Calculations on the reaction O-[C4H12NSi]* + TiCl4 → O-TiCl3* + [C4H12NSi]Cl* at a full inhibitor layer of bis(dimethylamino)dimethylsilane (bound by SiMe2(NMe2)2 + H* → SiC4H12N* + C2H7N; 2.0 per nm²) on amorphous TiO2 with 4.1 OH/nm² (1.46 nm² cell, gas at 10 Pa) with transition-state theory on HSE06-D3(BJ)//r²SCAN+rVV10 (remark: not checked against measurements; one patch of a glass that a learned potential made; with estimated vibrations) yield a log10[k(250 °C)/s⁻¹] for the adsorbed precursor state reacting of 3.1.

With transition-state theory on ωB97M-V//r²SCAN+rVV10, we obtain for the reaction O-[C4H12NSi]* + Hf(OtBu)4 → O-Hf(OtBu)3* + [C4H12NSi]OtBu (Hf(OtBu)4 = tetrakis(tert-butoxo)hafnium) at a full inhibitor layer of bis(dimethylamino)dimethylsilane (bound by SiMe2(NMe2)2 + H* → SiC4H12N* + C2H7N; 2.1 per nm²) on amorphous SiO2 with 4.1 OH/nm² (1.45 nm² cell, gas at 10 Pa) (remark: not checked against measurements; crowded by its periodic images; one patch of a glass that a learned potential made; the slab has a lower form; with estimated vibrations) a log10[k(250 °C)/s⁻¹] for the adsorbed precursor state reacting of -14.8.

Calculations on the reaction Hf(NMe2)4 → Hf(NMe2)3* + NMe2* (Hf(NMe2)4 = tetrakis(dimethylamido)hafnium) at a full inhibitor layer of trimethoxy(propyl)silane (bound by Si(nPr)(OMe)3 → SiC5H13O2* + CH2O* + ½ H2; 2.0 per nm²) on bare W(110) slab (1.48 nm² cell, gas at 10 Pa) with transition-state theory on optB88-vdW//r²SCAN+rVV10 (remark: not checked against measurements; the inhibitors move aside, over an unknown barrier; with estimated vibrations) yield a log10[k(250 °C)/s⁻¹] for the adsorbed precursor state reacting of -8.6.

Calculations on the reaction [C2H3O2]* + HfCp(NMe2)3 → NMe2* + [C2H3O2]Hf(C5H5)(NMe2)2* (HfCp(NMe2)3 = (cyclopentadienyl)tris(dimethylamido)hafnium) at a full inhibitor layer of acetic acid (bound by AcOH → C2H3O2* + ½ H2; 6.7 per nm²), less one molecule per cell, on bare Cu(111) slab (1.48 nm² cell, gas at 10 Pa) with transition-state theory on rev-vdW-DF2//r²SCAN+rVV10 (remark: not checked against measurements; an unconfirmed saddle; with estimated vibrations) yield a log10[k(250 °C)/s⁻¹] for the adsorbed precursor state reacting of -3.4.